{"compound": "Cl substituting for Cu at the (211) twin boundary in θ-CuAl2", "system": "areal solute density 1.36 atoms/nm²", "method": "RPBE", "remark": "not checked against measurements; may include another fault beside the boundary", "E_seg at the most stable site vs. the same site type in bulk CuAl₂ (negative if bound) [eV]": -0.96}